Calculations on MgGe3Te4 (R3m) with DFT-r2SCAN yield a ΔHf of -0.26 eV atom⁻¹.
With r2SCAN+rVV10, we obtain for In4Sn (P-421c) a ΔHf of 0.05 eV atom⁻¹.
With r2SCAN+rVV10, we obtain for LuTaC2 (P4/mmm) a ΔHf of -0.67 eV atom⁻¹.
With r2SCAN+rVV10, we obtain for Rb2GeCl6 (Fm-3m) a ΔHf of -1.71 eV atom⁻¹.
With DFT-r2SCAN, we obtain for Li2CrO4 (lithium chromate) (Cmcm) a ΔHf of -2.12 eV atom⁻¹. When Li2CrO4 (R-3) is measured, the formation enthalpy is -331.9 kcal/mol (298 K).
Calculations on CsAu (Pm-3m) with r2SCAN+rVV10 yield a ΔHf of -0.32 eV atom⁻¹.
With r2SCAN+rVV10, we obtain for Si2H2Te (P21/m) a ΔHf of 0.01 eV atom⁻¹.
With DFT-r2SCAN, we obtain for Rb2OTe (P31m) a ΔHf of -1.43 eV atom⁻¹.
With DFT-r2SCAN, we obtain for ZnMoO4 (I-4) (no spin) a ΔHf of -1.94 eV atom⁻¹. In the lab, ZnMoO4 (P-1) shows a formation enthalpy of -1139.7 kJ/mol.
With DFT-r2SCAN, we obtain for Zn(SeCN)2 (zinc selenocyanate) (P41212) a ΔHf of 0.12 eV atom⁻¹.
Calculations on Cs2NiP (P21/m) with DFT-PBEsol yield a ΔHf of -0.34 eV atom⁻¹.
Calculations on MgMo2CH4 (P-3m1) with DFT-r2SCAN yield a ΔHf of 0.09 eV atom⁻¹.
Calculations on YScAu2Si2 (P-6m2) with DFT-r2SCAN yield a ΔHf of -0.83 eV atom⁻¹.
Calculations on Ge2Sb2Te3Se2 (P-3m1) with vdW-DF-cx yield a ΔHf of -0.15 eV atom⁻¹.
Calculations on InSn2ICl4 (I4/mcm) with DFT-r2SCAN yield a ΔHf of -0.94 eV atom⁻¹.
Calculations on TiVB2 (Amm2) with DFT-r2SCAN yield a ΔHf of -0.89 eV atom⁻¹.
With DFT-r2SCAN, we obtain for DyIr2Be3 (P6/mmm) a ΔHf of -0.57 eV atom⁻¹.
With DFT-r2SCAN, we obtain for Cs2RbBiF6 (Fm-3m) a ΔHf of -2.82 eV atom⁻¹.
With DFT-r2SCAN, we obtain for Be7SiN6 (P31m) a ΔHf of -1.23 eV atom⁻¹.
With vdW-DF3-opt2, we obtain for CsNaAu2Te2 (Ibam) a ΔHf of -0.56 eV atom⁻¹.
Calculations on CsRb2I6Br (C2/m) with r2SCAN+rVV10 yield a ΔHf of -1.08 eV atom⁻¹.
With DFT-r2SCAN, we obtain for Hf3Zr3RuBi2 (P-62m) a ΔHf of -0.42 eV atom⁻¹.
With r2SCAN+rVV10, we obtain for LuBr3 (lutetium bromide) (P63/mmc) a ΔHf of -1.94 eV atom⁻¹.
Calculations on CaZrF6 (calcium hexafluorozirconate) (R-3) with r2SCAN+rVV10 yield a ΔHf of -4.12 eV atom⁻¹.
With DFT-r2SCAN, we obtain for HgInPb (P3m1) a ΔHf of 0.01 eV atom⁻¹.
With r2SCAN+rVV10, we obtain for CsCuCdS2 (I-4m2) a ΔHf of -0.84 eV atom⁻¹.
With DFT-r2SCAN, we obtain for Pb2SbTe (R-3m) a ΔHf of -0.17 eV atom⁻¹.
Calculations on GeI2 (germanium diiodide) (R-3m) with r2SCAN+D4 yield a ΔHf of -0.30 eV atom⁻¹. As measured, GeI2 (P-3m1) has a formation enthalpy of -92 kJ/mol (298 K).
Calculations on VRhGe (Pnma) with DFT-r2SCAN yield a ΔHf of -0.53 eV atom⁻¹.
Calculations on alpha-lead(II) oxide with r2SCAN+rVV10 yield a ΔHf of -1.27 eV atom⁻¹. Measurements on it find a formation enthalpy of -1.136 eV/atom (red, II).
With DFT-r2SCAN, we obtain for KCuAu2S2 (P2/c) a ΔHf of -0.55 eV atom⁻¹.
With r2SCAN+rVV10, we obtain for CsBiSe2 (P21/c) a ΔHf of -0.88 eV atom⁻¹.